A vanadium substitutional on barium in tetragonal perovskite barium metatitanate was studied in r2SCAN with HSE06 band edges (remark: the perfect host is probably unstable at 0 K; less sure for a partly filled d or f shell; the host's gap is unsure; this method missed its lab check), where its transition level above valence band (+3/+1) equals 1.93 eV, its transition level below conduction band (+3/+1) equals 1.38 eV, its transition level above valence band (+1/0) equals 3.13 eV and its transition level below conduction band (+1/0) equals 0.18 eV.
Within DFT (r2SCAN), an extra Zr atom in amorphous MoN (relaxed from the largest voids, mean over sites) (remark: not checked against measurements; a learned potential made the glass; the glass settled further at some sites) is found to have a solution energy (against bulk Zr) of -2.62 eV.
The C(Si)–C(Si) complex in 4H-carborundum (4H polytype, charge +1, spin 1/2, on the quasi-cubic site of Si and the quasi-cubic site of Si, about C1 symmetry, nucleus: Si with 4 C at 1.86 to 1.91 Å, 1.91 Å from the atom with the most spin) was studied in DD-PBE0 on HSE06 geometries (remark: the isotropic part lacks core polarization), where its isotropic ²⁹Si hyperfine coupling a equals 28.9 MHz and its axial ²⁹Si hyperfine coupling b (A∥ = a + 2b) equals 1.45 MHz.
Within r2SCAN+rVV10, a surface Hf atom (bonded to 6 O, and to Cl of the adsorbate; 1.8 Å below the adsorbate-free surface's top heavy atom) beside intact adsorbed SiMe2Cl2 on monoclinic HfO₂(1̄11) hydroxylated to 2.3 bridged and 2.3 terminal OH groups/nm² (at a coverage of 0.76/nm²) (remark: partly dissociated, with a bond stretched by over 18%; at best metastable, as a reacted form is lower) is found to have a shortest bond length Hf-O of 2.08 Å, a longest bond length Hf-O of 2.26 Å and a bond length Hf-Cl (to the adsorbate) of 2.61 Å.
Within HSE06 at r2SCAN's lattice, the As(Ga)–Si(Ga) complex in zinc-blende gallium monoarsenide (charge +1, Cs symmetry, local vibrational mode: the 2nd highest of 3) (remark: the cell may be too small) is found to have a harmonic wavenumber (64-site cell, one k-point) of 392 cm-1.
O on P's site next to a vacancy of Ga in zinc-blende GaP [F-43m] (charge 0, spin 1, about C3v symmetry, nucleus: P with 3 Ga at 2.34 to 2.36 Å, with the most spin, mean of 3 alike) was studied in r2SCAN on HSE06 geometries (remark: the isotropic part lacks core polarization), where its isotropic ³¹P hyperfine coupling a equals 263 MHz and its axial ³¹P hyperfine coupling b (A∥ = a + 2b) equals 70.9 MHz.
Within DFT-PBEsol, the band of the C-H stretch of CH bonded to two C and two W (mixed with the C-H stretch of CH bonded to two C and W; 2 modes per cell) at the reacting site after the step RuCp2 → Ru(C5H5)* + C5H5* on adsorbate-free W(110) (in-plane cell area of 1.1 nm²) (remark: the product may have lower forms) is found to have a mean length of the stretching bonds of 1.095 Å.
Within RPBE, B impurity at the Sigma 11 (113) symmetric tilt boundary about [11̄0] in fcc Au (A = 0.71 nm² per solute) (remark: the same calculation in r2SCAN missed its lab check) is found to have a segregation energy from an interstitial site in bulk Au (negative if bound) (most stable site) of -0.29 eV.
CH₂C(O)CHC(O)O* dissociation to CHC(O)CHC(O)O* + H* at the (111) surface of platinum was studied in harmonic transition-state theory on optB88-vdW//rev-vdW-DF2 (remark: the same calculation in rev-vdW-DF2 missed its lab check on barriers), where its log10 of the forward rate constant in s⁻¹ (200 °C) equals 2.7, its log10 of the forward rate constant in s⁻¹ (300 °C) equals 4.5, its log10 of the forward rate constant in s⁻¹ (400 °C) equals 5.8 and its log10 of the backward rate constant in s⁻¹ (300 °C, per site at unit coverages) equals 6.9.
the reaction Al(CH3)3* → Al(CH3)2* + CH3* on Al/Sc-terminated Al3Sc(111) precovered with 2.5 Me-amd per nm² (2.03 nm² cell, Me-amd: N,N'-dimethylacetamidinate) was studied in RPBE//rev-vdW-DF2 (remark: this method puts whole depositions too far uphill; the layer rearranges into a higher form than its reference, and a lower one may exist), where its reaction energy (each species adsorbed separately) equals 0.83 eV.
Within G0W0@r2SCAN + r2SCAN+rVV10 relaxation energies, Sr on Ge's site in cristobalite-like GeSe2 [I-42d] (remark: a charge may not be stable; not converged with the cell's size; not checked against measurements) is found to have a transition level above valence band (+2/+1) of 0.50 eV and a transition level above valence band (+1/0) of 0.57 eV.
Within hybrid DFT (HSE06), Ni on Al's site in wurtzite AlN [P63mc] (charge -2, spin 1/2, about Cs symmetry, nucleus: N with 4 Al at 1.88 to 1.90 Å, 3.18 Å from the atom with the most spin) is found to have an isotropic ¹⁴N hyperfine coupling a of 2.41 MHz, an axial ¹⁴N hyperfine coupling b (A∥ = a + 2b) of 0.49 MHz, a quadrupole coupling eQVzz/h of ¹⁴N of -0.08 MHz, a net spin on the atom (in its Voronoi cell) of 0.008 electrons, a net s spin on the atom (in its PAW sphere) of 0.001 electrons and a net p spin on the atom (in its PAW sphere) of 0.004 electrons.
Within ωB97M-V/SMD//B3LYP-D4 with no outer waters, the [Ga(C₆H₄O₂)₃]³⁻ anion in water (octahedral, singlet, ligand bound by 6 phenolic O; ligand, in any protonation state: catecholate) is found to have a Wiberg bond order from Ga to the ligand's phenolic O of 0.43.
Within HSE06 on r2SCAN geometries, an In atom (bonded to 6 O; 2.46 Å from the defect) (the lower in coupling of 2 such) at interstitial H (charge +1; as a hydroxyl; nearest metals In at 2.5 Å, In at 2.5 Å, In at 2.7 Å, Ga at 2.7 Å and Ga at 2.7 Å) in a-InGaO (In:Ga = 1:2) (remark: such values missed their lab check, which had only other elements; a learned potential made the glass; the sign means little, as η is near 1) is found to have a quadrupole coupling C_Q of ¹¹⁵In of -209 MHz.
Within DD-r2SCAN, a Nb(C) center in carbon (C) [No. 227] (net spin moment: 1 μB for charge 0, 2 μB for charge -1) (remark: such values missed their lab check) is found to have a vertical emission energy if radiative (electron capture at charge 0) of 1.79 eV, a vertical photoionization energy (electron release from charge -1) of 1.89 eV, a vertical emission energy if radiative (hole capture at charge -1) of 3.70 eV and a vertical photoionization energy (hole release from charge 0) of 3.80 eV.
Within HSE06 on r2SCAN geometries, an O atom (bonded to 1 In and 3 Zn at 1.93 to 2.26 Å) in a-InZnO (In:Zn = 1:3) (defect-free quenched configuration #5) (remark: such values missed their lab check; a learned potential made the glass) is found to have a quadrupole coupling C_Q of ¹⁷O of -2.13 MHz.